Computed values

## C$_{4}$S$_{6}$ (No. 14)
HSE06+D3(BJ) results
remark: without LO-TO splitting
maximum zone-center phonon frequency (no LO-TO splitting): 1489 cm^-1

## MgCd3S4 (P3m1)
r2SCAN meta-GGA results
remark: doubtful
c-axis lattice thermal conductivity at room temperature: 7.622 W/(m K)

## MgZn3S2Te2 (C2)
PET-OMat-S (machine-learned potential) results
remark: without LO-TO splitting
maximum zone-center phonon frequency (no LO-TO splitting): 333 cm^-1

## V$_{4}$MoC$_{4}$ (No. 87)
GGA-PBEsol results
remark: without LO-TO splitting
maximum zone-center phonon frequency (no LO-TO splitting): 741 cm^-1

## MoNAs (No. 36)
r2SCAN+rVV10 results
mean atomic volume: 12.5 Å3/atom

## BeCdGe$_{2}$As$_{4}$ (No. 82), -1% uniaxial strain along [001]
HSE06 hybrid DFT results
length of lattice vector a: 5.677 Å
c lattice constant: 11.09 Å
mass density: 5.262 g/cm3
mean nearest-neighbour distance: 2.370 Å
shortest Ge–neighbor distance in the first coordination shell: 2.427 Å
d$_{max}$ from Ge to its first coordination shell: 2.464 Å

## ZrV$_{3}$C$_{4}$ (No. 25)
GGA-PBEsol results
Θ$_{D}$ (elastic): 494.3 K

## TiGaSi (No. 63), +0.8% uniaxial strain along [010]
r2SCAN meta-GGA results
DOS within ~0.2 eV of E$_{F}$: 0.492 states/eV per atom
strain energy per atom: 0.476 meV/atom
uniaxial stress σ (positive in tension): 1.184 GPa

## AgBiOSe (No. 129), +3% biaxial strain in the (110) plane
HSE06 hybrid DFT results
remark: without LO-TO splitting
maximum zone-center phonon frequency (no LO-TO splitting): 410 cm^-1

## AuSbSn (P4/nmm)
GGA-PBEsol results
out-of-plane (c-axis) ρλ product: 13.48 10⁻¹⁶ Ω m²

## Y$_{3}$InO$_{6}$ (No. 146)
r2SCAN meta-GGA results
m$_{e}$*: 0.46 m₀

## CsRbLi2Zn2O4 (C222)
HSE06 hybrid DFT results
theoretical energy band gap: 4.02 eV

## monoclinic As2STeSe (P2/m, No. 10)
r2SCAN+rVV10 results
average distance from the As site to its 6 nearest neighbors: 2.706 Å

## Na$_{3}$AgF$_{3}$Br (No. 221)
GGA-PBEsol results
mean atomic volume: 17.0 Å3/atom

## HfSeH$_{2}$ (No. 166)
rev-vdW-DF2 results
frequency of the lowest Γ-point optical mode (negative values denote imaginary frequencies): 44.18 cm^-1

## Sr$_{2}$CaO$_{3}$ (No. 164)
HSE06 hybrid DFT results
theoretical energy band gap: 4.85 eV